DFT results

DFT-r2SCAN run on RbAsS2 [No. 9], +2% biaxial strain in the (010) plane (remark: without LO-TO splitting) finished: maximum zone-center phonon frequency (no LO-TO splitting) = 436 1/cm